Simulation summary

compound, symmetry, method, result
AgAuPd2Sn4, P-3m1, HSEsol, density of states within about 0.4 eV of the Fermi level 0.338 states/eV per atom
Bi3SbSeTe5, R3m, HSE06+D3(BJ), calculated widest gap near the Fermi level 0.531 eV; calculated gap between filled and empty levels 0.531 eV